DFT results

formula & case & method & remark & ΔE$_{elec}$(singlet − triplet) [eV] \\
\hline
gaseous Nb(O)H2⁻ & triplet, anion of: dihydridooxoniobium & PBE0-D3(BJ)//ωB97X-D3(BJ) & the singlet is spin-contaminated, so the true gap is probably about twice this & 0.24 \\
gaseous OsF6 & name: osmium hexafluoride & r²SCAN-D4//ωB97X-D3(BJ) & the singlet is spin-contaminated, so the true gap is probably about twice this & 0.30 \\